Simulation summary

Calculations on one impact of a neutral 50 eV Ar atom on clean (111) surface of copper (incident angle 75° (0° = normal), undeflected path 1.68 Å from one Cu and 0.98 Å from a second, both in the topmost layer, sample at 0 K) with r²SCAN molecular dynamics (remark: the error in the total energy is over a tenth of the energy lost; one trajectory, not a mean) yield a kinetic energy of the reflected argon atom of 47.69 eV and a reflected Ar energy as a percentage of its incident energy of 95.4 %.
Calculations on the recoil ejection of AlF2 from the surface of rearranged form of amorphous Al2O3 with F (kick along the outward normal to the group AlF2 as a whole with ligands that it shared with its neighbours, which has 4 Al-O and 2 F-Al bonds to the surface and whose Al lies 2.99 Å below the highest atom, 1.11 nm² cell at 0 K, one trajectory after a recoil of 22.45 eV) with r²SCAN molecular dynamics (remark: a learned potential made the glass) yield an atomic-sphere magnetic moment of the AlF2 group at t = 57.02 fs of 0.00 Bohr magnetons, an atomic-sphere magnetic moment of the AlF2 group at t = 69.46 fs of 0.00 Bohr magnetons, an atomic-sphere magnetic moment of the AlF2 group at t = 80.54 fs of 0.11 Bohr magnetons, an atomic-sphere magnetic moment of the AlF2 group at t = 95.97 fs of 0.25 Bohr magnetons, an atomic-sphere magnetic moment of the AlF2 group at t = 110.27 fs of 0.29 Bohr magnetons and an atomic-sphere magnetic moment of the AlF2 group at t = 124.94 fs of 0.23 Bohr magnetons.
Calculations on gaseous Ta(CH3)2(NH2)Cl2 with ωB97X-D3(BJ) yield a dipole moment of 0.99 D.
Calculations on the band of the antisymmetric C-H stretch of CH3 bonded to N (the higher in wavenumber of 2 such; 5 modes per cell) at the reacting site after the step O-SiMe3* + Sn(NMe2)4 → O-Sn(NMe2)3* + SiMe3(NMe2) (earlier: SiMe3(NMe2) binds at O-H and loses NMe2 as HNMe2) on hydroxylated α-cristobalite SiO2(101) (single silanols, 4.9 OH/nm²) (computational cell 1.6 nm² in area) with DFT-PBEsol (remark: the product may have lower forms) yield an avg. bond length (stretching bonds) of 1.103 Å.